rev-vdW-DF2 on r2SCAN+rVV10 geometries gives one H2 molecule on free-standing graphene with a divacancy rebuilt as three pentagons and three heptagons (remark: r2SCAN+rVV10 missed its lab check on the few such cases measured; the molecule can also react with the sheet) an energy of the physisorbed state relative to the separated adsorbate and surface of -0.055 eV.
r2SCAN+rVV10 predicts that one N2 molecule on free-standing monolayer h-BN with a divacancy (remark: r2SCAN+rVV10 missed its lab check on the few such cases measured; the molecule can also react with the sheet) has an energy of the physisorbed state relative to the separated adsorbate and surface of -0.118 eV.